cubic Sc2O3 (Ia-3), vacancy of O next to interstitial H, charge +1, C1 symmetry by r2SCAN (remark: the H fills the vacancy) => average distance between the defect H atom and 4 neighboring Sc atoms 2.222 Å, total magnetic moment (spin contribution) 0 μ_B